compound	symmetry	case	method	specific surface energy [J/m^2]
YbSb2S4	Pnma	(001) facet, outermost layer Sb, subsurface S and S	r2SCAN meta-GGA	0.2
calcium iridium silicide CaIr3Si7	R-3c	(0001) facet, outermost layer a half layer of Ca, subsurface 3 Si	r2SCAN meta-GGA	1.7
Co3Ga4	R-3m	(10-11) surface, ending in Ga over Co, Ga, Co, Ga and Co	r2SCAN meta-GGA	1.6
BaSn2O2(OH)2	P21/m	(10-1) facet, outermost layer H (out of OH), subsurface O (out of OH) and H	r2SCAN+rVV10	0.4
MnF3	C2/c	(10-1) surface, ending in F over MnF	r2SCAN+U	0.5
Mn2VGe	Fm-3m	(110) surface, ending in Mn2VGe over Mn2VGe	r2SCAN meta-GGA	1.5
Y2B5	P21/c	(010) surface, ending in 2 Y over B	r2SCAN meta-GGA	2.3
C2H6N4O4PRb	Fdd2	(110) facet, outermost layer H, subsurface O (out of O2H2), N, C (out of CH), H, H (out of CH), H, ON, OH2 (out of O2H2), 2 N and O	r2SCAN+rVV10	0.3
NbS2Cl2	C2/m	(010) facet, outermost layer 2 Cl, subsurface Nb	r2SCAN+rVV10	0.4
BaZnSi	P63/mmc	(10-11) surface, ending in half a plane of Ba over Zn	r2SCAN meta-GGA	0.8
Ba2RuO2Se2	C2/m	(20-1) surface, ending in Ba over O	r2SCAN meta-GGA	0.6
sodium lanthanum osmium oxide NaLa2OsO6	P21/c	(010) facet, outermost layer O, subsurface O and La	r2SCAN meta-GGA	1.3
potassium thallium bromide KTlBr4	Pnna	(001) facet, outermost layer 2 Br, subsurface TlBr2	r2SCAN+rVV10	0.1
Y3Si4	Cmcm	(010) surface, ending in half a plane of Si over Y	r2SCAN meta-GGA	1.0
L10 NiZn	-	(100) facet, outermost layer a half layer of Ni, subsurface Zn	r2SCAN meta-GGA	2.0
Nb-Ru compound NbRu	P4/mmm	(001) facet, outermost layer a half layer of Ru, subsurface Nb	r2SCAN meta-GGA	2.5
SmPdP	P63/mmc	(10-10) surface, ending in half a plane of Sm over PdP	r2SCAN meta-GGA	1.7
gold ruthenium telluride AuRuTe4	P2/m	(100) facet, outermost layer Te, subsurface Te and AuRu	r2SCAN+rVV10	0.6
zinc tantalum nitride ZnTa2N4	Fd-3m	(111) facet, outermost layer a half layer of Ta, subsurface Zn	r2SCAN meta-GGA	1.7
barium platinum antimonide BaPt2Sb2	C2/m	(110) facet, outermost layer Pt, subsurface BaPtSb	r2SCAN meta-GGA	0.6
chalcopyrite MgGeP2	-	(110) facet, outermost layer P, subsurface MgGe	r2SCAN meta-GGA	0.8
yttrium bismuth oxide Y3BiO7	P-1	(102) facet, outermost layer 3 O, subsurface 3 O and O	r2SCAN meta-GGA	0.9
indium fluoride InF2	C2/c	(11-1) facet, outermost layer F, subsurface a half layer of In and F	r2SCAN meta-GGA	0.4
PtSbS	P213	(100) facet, outermost layer SbS, subsurface Pt	r2SCAN meta-GGA	0.4